DFT results

Fe7Co2 (space group P-3m1), (01-11) surface | DFT (r2SCAN) | WF 3.9 eV
Ho5Tl3(310) surface (space group I4/mcm) | DFT (r2SCAN) | WF 3.5 eV
L21 Co2NbGa(331) surface | DFT (r2SCAN) | WF 4.5 eV
Hf4NiGa(201) surface (space group P4/mcc) | DFT (r2SCAN) | WF 3.8 eV